DFT results

- zinc blende AlN co-doped with 4.17% Ca and 4.17% Zr on the cation sites, fully relaxed, single Al$_{44}$Ca$_2$Zr$_2$N$_{48}$ SQS: HSE06 on r2SCAN+rVV10 geometries (remark: not checked against measurements) energy relative to the wurtzite phase 77.4 meV per formula unit
- layered hexagonal AlN doped with 4.17 cat% Cr, held flat, fully relaxed, single Al$_{46}$Cr$_2$N$_{48}$ SQS: DFT-LDA (remark: not checked against measurements) energy relative to the wurtzite phase 144.8 meV per formula unit
- AlN in the NaCl (B1) structure containing 33.3% ytterbium on the metal sites, fully relaxed, single Al$_{32}$Yb$_{16}$N$_{48}$ SQS: DFT (r2SCAN) (remark: the same calculation in r2SCAN+rVV10 missed its lab check) energy relative to the wurtzite phase 304.1 meV per formula unit
- calcium-substituted zincblende Al$_{0.75}$Sc$_{0.25}$N with a cation-site dopant fraction of 12.5% balanced by vacancies at 4.17% of the nitrogen positions, fully relaxed, single Al$_{30}$Sc$_{12}$Ca$_6$N$_{46}$ SQS: r2SCAN+rVV10 (remark: not checked against measurements) energy relative to the wurtzite phase 124.4 meV per formula unit
- rs-GaN with 18.8% Zr and 6.25% charge-compensating vacancies on the cation sites, fully relaxed, single Ga$_{36}$Zr$_9$N$_{48}$ SQS: r2SCAN+rVV10 (remark: this method missed its lab check) energy relative to the wurtzite phase 436.0 meV per formula unit
- rock salt GaN with Sc on 8.33% of the cation sites, stress-free, one quasi-random Ga44Sc4N48 cell: r2SCAN+rVV10 (remark: this method missed its lab check) energy relative to the wurtzite phase 735.9 meV per formula unit
- layered hexagonal Al$_{0.67}$Sc$_{0.33}$N kept flat, O substituting on 6.25% of the anion sites, with vacancies on 2.08% of the cation sites compensating, fully relaxed, single Al$_{31}$Sc$_{16}$N$_{45}$O$_3$ SQS: r2SCAN+rVV10 (remark: not checked against measurements) energy relative to the wurtzite phase 86.3 meV per formula unit
- zinc-substituted zincblende AlN with a cation-site dopant fraction of 6.25% balanced by vacancies at 2.08% of the nitrogen positions, fully relaxed, single Al$_{45}$Zn$_3$N$_{47}$ SQS: DFT (PBEsol) (remark: not checked against measurements) energy relative to the wurtzite phase 25.2 meV per formula unit
- rock salt Al0.75Sc0.25N with Zn on 6.25% of the cation sites and compensating vacancies on 2.08% of the N sites, stress-free, one quasi-random Al33Sc12Zn3N47 cell: DFT-LDA (remark: the same calculation in r2SCAN+rVV10 missed its lab check) energy relative to the wurtzite phase 51.9 meV per formula unit
- layered hexagonal GaN doped with 58.3 cat% Sc, held flat, fully relaxed, single Sc$_{28}$Ga$_{20}$N$_{48}$ SQS: DFT (r2SCAN) (remark: not checked against measurements) energy relative to the wurtzite phase 40.6 meV per formula unit
- rock salt AlN with Ga on 16.7% of the cation sites, stress-free, one quasi-random Al40Ga8N48 cell: DFT (r2SCAN) (remark: the same calculation in r2SCAN+rVV10 missed its lab check) energy relative to the wurtzite phase 470.5 meV per formula unit
- zinc blende AlN co-doped with 16.7% Zn and 16.7% Hf on the cation sites, fully relaxed, single Al$_{32}$Zn$_8$Hf$_8$N$_{48}$ SQS: DFT-LDA (remark: not checked against measurements) energy relative to the wurtzite phase 28.9 meV per formula unit
- zb-AlN:Er with Er on 8.33% of cation sites, fully relaxed, single Al$_{44}$Er$_4$N$_{48}$ SQS: DFT (r2SCAN) (remark: not checked against measurements) energy relative to the wurtzite phase 59.8 meV per formula unit
- rocksalt AlN co-doped with 8.33% Hf on the cation sublattice and 8.33% C on the anion sublattice, fully relaxed, single Al$_{44}$Hf$_4$C$_4$N$_{44}$ SQS: r2SCAN+rVV10 (remark: this method missed its lab check) energy relative to the wurtzite phase 297.8 meV per formula unit
- zinc blende GaN with Zn on 8.33% of the cation sites and O on 8.33% of the anion sites, stress-free, one quasi-random Ga44Zn4N44O4 cell: DFT (r2SCAN) (remark: not checked against measurements) energy relative to the wurtzite phase 8.3 meV per formula unit
- zb-ZnO:Mg with Mg on 8.33% of cation sites, fully relaxed, single Zn$_{44}$Mg$_4$O$_{48}$ SQS: DFT (r2SCAN) (remark: not checked against measurements) energy relative to the wurtzite phase 20.3 meV per formula unit
- rock salt ZnO, cell relaxed to zero stress: HSE06 on r2SCAN+rVV10 geometries (remark: the same calculation in r2SCAN+rVV10 missed its lab check) energy relative to the wurtzite phase 263.4 meV per formula unit
- zinc blende GaN co-doped with 33.3% Mg and 16.7% Ta on the cation sites, fully relaxed, single Ga$_{24}$Mg$_{16}$Ta$_8$N$_{48}$ SQS: DFT (PBEsol) (remark: not checked against measurements) energy relative to the wurtzite phase 55.9 meV per formula unit
- rock salt AlN with In on 16.7% of the cation sites, stress-free, one quasi-random Al40In8N48 cell: DFT (PBEsol) (remark: the same calculation in r2SCAN+rVV10 missed its lab check) energy relative to the wurtzite phase 346.7 meV per formula unit
- zb-Ga$_{0.75}$Sc$_{0.25}$N:B with B on 2.08% of cation sites, fully relaxed, single Ga$_{35}$Sc$_{12}$BN$_{48}$ SQS: DFT-LDA (remark: not checked against measurements) energy relative to the wurtzite phase 43.8 meV per formula unit
- layered hexagonal Ga$_{0.75}$Sc$_{0.25}$N doped with 12.5 cat% Gd, held flat, fully relaxed, single Ga$_{30}$Sc$_{12}$Gd$_6$N$_{48}$ SQS: DFT-LDA (remark: not checked against measurements) energy relative to the wurtzite phase 179.6 meV per formula unit
- zb-Al$_{0.67}$Sc$_{0.33}$N:La with La on 8.33% of cation sites, fully relaxed, single Al$_{28}$Sc$_{16}$La$_4$N$_{48}$ SQS: DFT-LDA (remark: not checked against measurements) energy relative to the wurtzite phase 121.5 meV per formula unit
- zb-AlN:In with In on 50% of cation sites, fully relaxed, single Al$_{24}$In$_{24}$N$_{48}$ SQS: DFT-LDA (remark: not checked against measurements) energy relative to the wurtzite phase 11.0 meV per formula unit
- AlN in the NaCl (B1) structure containing 8.33% scandium on the metal sites, fully relaxed, single Al$_{44}$Sc$_4$N$_{48}$ SQS: r2SCAN+rVV10 (remark: this method missed its lab check) energy relative to the wurtzite phase 250.6 meV per formula unit
- layered hexagonal Al$_{0.75}$Sc$_{0.25}$N doped with 12.5 cat% In, held flat, fully relaxed, single Al$_{30}$Sc$_{12}$In$_6$N$_{48}$ SQS: DFT (PBEsol) (remark: not checked against measurements) energy relative to the wurtzite phase 122.0 meV per formula unit
- layered hexagonal (held flat) GaN with Zn on 12.5% of the cation sites and Mo on 4.17% of the cation sites, stress-free, one quasi-random Ga40Zn6Mo2N48 cell: HSE06 on r2SCAN+rVV10 geometries (remark: not checked against measurements) energy relative to the wurtzite phase 367.0 meV per formula unit
- AlN in the NaCl (B1) structure containing 50% yttrium on the metal sites, fully relaxed, single Al$_{24}$Y$_{24}$N$_{48}$ SQS: DFT (PBEsol) (remark: the same calculation in r2SCAN+rVV10 missed its lab check) energy relative to the wurtzite phase 153.5 meV per formula unit
- zinc blende AlN co-doped with 12.5% Zn and 12.5% Hf on the cation sites, fully relaxed, single Al$_{36}$Zn$_6$Hf$_6$N$_{48}$ SQS: DFT (PBEsol) (remark: not checked against measurements) energy relative to the wurtzite phase 24.0 meV per formula unit
- AlN in the NaCl (B1) structure containing 8.33% lanthanum on the metal sites, fully relaxed, single Al$_{44}$La$_4$N$_{48}$ SQS: DFT (r2SCAN) (remark: the same calculation in r2SCAN+rVV10 missed its lab check) energy relative to the wurtzite phase 481.3 meV per formula unit
- rock salt AlN with Sc on 33.3% of the cation sites, stress-free, one quasi-random Al32Sc16N48 cell: HSE06 on r2SCAN+rVV10 geometries (remark: the same calculation in r2SCAN+rVV10 missed its lab check) energy relative to the wurtzite phase 109.0 meV per formula unit
- layered hexagonal (held flat) GaN with Sc on 25% of the cation sites, stress-free, one quasi-random Ga36Sc12N48 cell: DFT-LDA (remark: not checked against measurements) energy relative to the wurtzite phase 252.1 meV per formula unit
- rock salt AlN with Cr on 25% of the cation sites, stress-free, one quasi-random Al36Cr12N48 cell: DFT (PBEsol) (remark: the same calculation in r2SCAN+rVV10 missed its lab check; a structure has almost no gap, so the k-mesh may be too coarse; an electronic state is unsure) energy relative to the wurtzite phase -62.6 meV per formula unit